First-principles data

With r2SCAN meta-GGA, we obtain for the (11-20) face of trigonal Cs3As5O9 (P31m, trigonal) (terminated by 2 Cs, with 2 O beneath, from the bulk band edges) an electron affinity of 0.61 eV.
Calculations on a substitutional lithium impurity at the silicon site in β-silicon carbide with DD-RSH-CAM yield an emission width at 300 K (hole capture at charge -1) of 0.41 eV.
With r2SCAN meta-GGA, we obtain for the (101) face of orthorhombic lanthanum chromium sulfide LaCrS3 (Pnma, orthorhombic) (S-terminated, with La beneath) a surface energy of 0.83 J/m2.
Calculations on the (111) face of monoclinic vanadium boride VB3 (C2/m, monoclinic) (B-terminated, with B and V beneath) with r2SCAN meta-GGA yield a work function of 4.86 eV.